Task: estimate the r²SCAN result for Ta4Pd2N in Fd-3m.
Answer: CIELAB lightness 78, color coordinate a* -2, CIE b* 5 and colour coordinate C* (CIELAB) 6

Q: What does r2SCAN+rVV10 give for CsNaCeCl6 in P-31c?
A: The heat of formation is -2.3 eV atom⁻¹.

Q: What does r²SCAN give for intermetallic La₆SnBi in P4/mmm, #123?
A: The theoretical band gap is 0.0 eV.

Task: estimate the r²SCAN result for CaMgPd2 in P4/mmm.
Answer: real part of the dielectric constant at a wavelength of 633 nm -8.7 and imaginary part of the dielectric function at 633 nm 11

Task: estimate the r²SCAN result for Na₃CeMn₂Se₆ (sodium cerium manganese selenide) in C2/m, #12.
Answer: V/N 23 Å3/atom

Task: estimate the r²SCAN result for YbBeF₄ (ytterbium beryllium fluoride) in P2₁/c, #14.
Answer: Be-site Vzz -0.077 ×10²¹ V/m², EFG asymmetry (Be) 0.97, magnitude of the Be quadrupole coupling constant 0.099 MHz and highest Be NQR frequency 0.057 MHz

Task: estimate the r2SCAN+rVV10 result for C₄H₃₂N₂O₂₀P₄Zn in P-1, #2.
Answer: energy above the ground-state hull 66 meV/atom, cohesive energy 4.09 eV atom⁻¹ and density 1.92 g/cc

Task: estimate the r²SCAN result for intermetallic LaYAl in I4mm, #107.
Answer: minimum yttrium–aluminum bond distance d_min 3.13 Å and minimum lanthanum–aluminum bond distance d_min 3.29 Å

Task: estimate the r2SCAN+U result for CrAg₂H₂F₈ in C2/m, #12.
Answer: V/N 11 Å3/atom

Q: What does r2SCAN+U give for Mg₃Fe₄V₆O₂₄ (magnesium iron vanadium oxide) in P-1, #2?
A: The Fe 3d PDOS per atom integrated over occupied states is 5.6, the VBM-referenced center of mass of the occupied Fe 3d partial DOS is -5.61 eV, the V 3d PDOS per atom integrated over occupied states is 2.9, the VBM-referenced center of mass of the occupied V 3d partial DOS is -3.21 eV, the O 2p PDOS per atom integrated over occupied states is 4.9 and the VBM-referenced center of mass of the occupied O 2p partial DOS is -2.35 eV.

Q: What does r²SCAN give for stannic sulfide in Fd-3m, #227?
A: The energy spacing of the two uppermost valence bands is 0.00 eV.

Task: estimate the r²SCAN result for Au₂BiP₂ (gold bismuth phosphide) in Cmcm, #63.
Answer: imaginary part of the interband dielectric function at 3 eV 9.5 and imaginary part of the interband dielectric function at 5 eV 9.8